Task: estimate the r2SCAN and HSE06 result for Ba<sub>2</sub>CuSi<sub>2</sub>O<sub>7</sub> (P-42<sub>1</sub>m, No. 113) (remark: signs depend on the cell's orientation).
Answer: piezoelectric coefficient d<sub>14</sub> 5.0 pC/N and piezoelectric coefficient d<sub>36</sub> -0.7 pC/N

Task: estimate the r2SCAN result for sodium manganese titanium sulfide (Na<sub>2</sub>MnTiS<sub>4</sub>) (P2/m, No. 10).
Answer: one-dimensional rms displacement of Na atoms at 298 K 0.124 Å, one-dimensional rms displacement of Mn atoms at 298 K 0.104 Å, one-dimensional rms displacement of Ti atoms at 298 K 0.104 Å and one-dimensional rms displacement of S atoms at 298 K 0.091 Å

Task: estimate the r2SCAN+U result for potassium iron chloride (KFeCl<sub>3</sub>) (Pnma, No. 62).
Answer: F<sub>vib</sub>(50 K) 27 meV/atom, F<sub>vib</sub>(100 K) 23 meV/atom, F<sub>vib</sub>(200 K) 2 meV/atom, F<sub>vib</sub>(298 K) -31 meV/atom, F<sub>vib</sub>(600 K) -173 meV/atom and F<sub>vib</sub>(1000 K) -422 meV/atom

Task: estimate the r2SCAN+rVV10 result for titanium tetrafluoride (TiF<sub>4</sub>) (C2/c, No. 15).
Answer: one-dimensional rms displacement of Ti atoms at 0 K 0.049 Å and one-dimensional rms displacement of F atoms at 0 K 0.070 Å

Task: estimate the r2SCAN+rVV10 result for Hg<sub>2</sub>CdSeS<sub>2</sub> (Cmc2<sub>1</sub>, No. 36).
Answer: spontaneous electric polarisation (P<sub>s</sub>) 51.2 μC/cm2, upper bound on the polarization switching barrier 84.2 meV/atom, upper bound on the polar well depth 84.2 meV/atom, upper limit on the intrinsic ferroelectric switching field E<sub>sw</sub> 16.9 MV/cm and energy of the nonpolar reference structure relative to the polar phase 84.2 meV/atom

Task: estimate the r2SCAN and r2SCAN+rVV10 result for MgGaAlTe4 (I-4).
Answer: ε<sub>s</sub> 9.5

Task: estimate the r2SCAN + SOC result for negative charge carriers (e⁻) in CBTSe (BaCu<sub>2</sub>SnSe<sub>4</sub>) (Ama2, No. 40) (remark: The undoped crystal's own electrons and holes change the coefficient by 10 μV/K or more up to 10¹⁸ per cm³ at 900 K, and the second set's often at heavier doping and lower temperature too. Those values hang on the gap, and on giving electrons and holes the same relaxation time. r2SCAN usually makes a gap too narrow. HSE06 gives these bands a gap of 1.50 eV).
Answer: Seebeck coefficient α for a doping density of 1e+18/cm³ at 900 K -405 μV K⁻¹, Seebeck coefficient α for a doping density of 1e+19/cm³ at 900 K -377 μV K⁻¹, Seebeck coefficient α for a doping density of 1e+20/cm³ at 900 K -215 μV K⁻¹ and Seebeck coefficient α for a doping density of 1e+21/cm³ at 900 K -71 μV K⁻¹

Q: What does r2SCAN give for GeSi<sub>3</sub> (P-4m2, No. 115) (at 600 K)?
A: The κ<sub>ph</sub> is 38 W/m-K, the κ<sub>lat</sub> without phonon-isotope scattering is 40 W/m-K, the phonon thermal conductivity for a grain size of 100 nm is 14 W/m-K, the phononic thermal diffusivity is 20 mm²/s, the constant-volume volumetric heat capacity ρc_v is 1.90 MJ/(m³ K) and the anharmonic linewidth/frequency (heat-capacity-weighted, %) is 0.79.

Q: What does r2SCAN+rVV10 give for Bi<sub>4</sub>Te<sub>3</sub>S<sub>3</sub> (R3m, No. 160)?
A: The max. phonon frequency is 239 1/cm, the average phonon frequency is 112 1/cm, the Debye temperature from the first moment of the phonon density of states is 214 K, the widest phononic band gap is 0 1/cm, the zero-point vibrational energy is 20.7 meV/atom and the specific heat c<sub>v</sub> at 298 K is 0.184 kJ/(kg K).

Q: What does r2SCAN give for cuprostibite (dicopper antimonide)?
A: The plasma frequency is 6.5 eV, the root mean square electron velocity on the Fermi surface is 0.99 ×10⁶ m/s, the electron–phonon coupling-weighted log-average phonon energy ħω_log is 11 meV, the Allen–Dynes root-mean-square phonon frequency ω<sub>2</sub> is 14 meV, the electron-phonon coupling constant λ times mean square phonon energy is 58 meV² and the λ-weighted median phonon energy is 12 meV.

Task: estimate the r2SCAN result for copper selenate (CuSeO<sub>4</sub>) (P-1, No. 2).
Answer: centroid of the Cu-projected phonon DOS 205 1/cm, centroid of the Se-projected phonon DOS 332 1/cm and centroid of the O-projected phonon DOS 457 1/cm

Q: What does HSE06 + SOC give for holes in LiAs (P21/c)?
A: The maximum S²σ/τ at 300 K is 8.8 ×10¹⁰ W/(m K² s), the maximum S²σ/τ at 600 K is 22 ×10¹⁰ W/(m K² s) and the maximum S²σ/τ at 900 K is 36 ×10¹⁰ W/(m K² s).

Q: What does r2SCAN give for Be<sub>5</sub>Te<sub>3</sub>Se<sub>2</sub> (I-4m2, No. 119)?
A: The enthalpy of formation is -0.62 eV atom⁻¹.

Q: What does r2SCAN+rVV10 and PBEsol+U give for CrPS4 (C2/m)?
A: The ε<sub>∞</sub> is 7.83, the ionic dielectric constant ε<sub>ion</sub> is 1.79, the real part of the refractive index is 2.80, the optical birefringence is 0.864, the sub-gap reflectivity R is 0.224 and the electronic polarisability is 20.1 Å³ per formula unit.

Task: estimate the r2SCAN+rVV10 and r2SCAN result for calcium tin selenide (Ca<sub>2</sub>SnSe<sub>3</sub>) (P-3m1, No. 164).
Answer: effective LO phonon energy ħω_LO 22 meV

Q: What does r2SCAN+U give for sodium vanadium oxide (NaVO<sub>2</sub>) (C2/m, No. 12)?
A: The centroid of the Na-projected phonon DOS is 238 1/cm, the centroid of the V-projected phonon DOS is 284 1/cm and the centroid of the O-projected phonon DOS is 429 1/cm.

Task: estimate the r2SCAN+rVV10 result for AsP (R-3m, No. 166).
Answer: max. phonon frequency 382 1/cm, average phonon frequency 213 1/cm, Debye temperature from the first moment of the phonon density of states 409 K, widest phononic band gap 91 1/cm, zero-point vibrational energy 39.6 meV/atom and specific heat c<sub>v</sub> at 298 K 0.425 kJ/(kg K)

Q: What does r2SCAN+rVV10 give for TlGdSe2 (R-3m) (at 600 K)?
A: The median phonon mean free path for heat conduction is 3.3 nm, the κ-weighted median phonon speed is 1.6 km s⁻¹ and the median τ<sub>ph</sub> (heat carriers) is 2.6 ps.

Q: What does r2SCAN+rVV10 give for indium aluminum arsenide (In<sub>2</sub>AlAs<sub>3</sub>) (I-4m2, No. 119) (at 300 K)?
A: The median phonon mean free path for heat conduction is 270 nm, the κ-weighted median phonon speed is 2.3 km s⁻¹ and the median τ<sub>ph</sub> (heat carriers) is 100 ps.

Q: What does r2SCAN + SOC give for hexagonal ZrO (P-62m) (remark: The undoped crystal's own electrons and holes change the coefficient by 10 μV/K or more up to 10²⁰ per cm³ at 300 K, up to 10²¹ at 600 K and up to 10²¹ at 900 K, and the second set's often at heavier doping and lower temperature too. Those values hang on the overlap, and on giving electrons and holes the same relaxation time. r2SCAN can close a real gap. HSE06 gives these bands no gap)?
A: The intrinsic Seebeck coefficient along the a axis at 300 K is -14 μV K⁻¹, the intrinsic Seebeck coefficient along the a axis at 600 K is -28 μV K⁻¹, the intrinsic Seebeck coefficient along the a axis at 900 K is -38 μV K⁻¹, the intrinsic Seebeck coefficient along the c axis at 300 K is 84 μV K⁻¹, the intrinsic Seebeck coefficient along the c axis at 600 K is 109 μV K⁻¹ and the intrinsic Seebeck coefficient along the c axis at 900 K is 109 μV K⁻¹.

Task: estimate the r2SCAN+rVV10 result for platinum ditelluride (PtTe<sub>2</sub>) (P-3m1, No. 164) (at 600 K).
Answer: median velocity of phonons carrying heat along the best-conducting direction 1.6 km s⁻¹ and median heat-carrier lifetime in the most thermally conductive direction 9.8 ps

Q: What does r2SCAN+U give for Zn<sub>2</sub>FeSbO<sub>6</sub> (R3, No. 146)?
A: The specific heat c<sub>v</sub> at 298 K is 0.476 kJ/(kg K).

Q: What does r2SCAN give for intermetallic TaW<sub>7</sub> (P4/mmm, No. 123)?
A: The one-dimensional rms displacement of Ta atoms at 298 K is 0.046 Å and the one-dimensional rms displacement of W atoms at 298 K is 0.046 Å.

Q: What does r2SCAN give for Ag<sub>2</sub>MgGeS<sub>4</sub> (Pmn2<sub>1</sub>, No. 31) (at 300 K)?
A: The median phonon mean free path for heat conduction is 30 nm, the κ-weighted median phonon speed is 1.8 km s⁻¹ and the median τ<sub>ph</sub> (heat carriers) is 14 ps.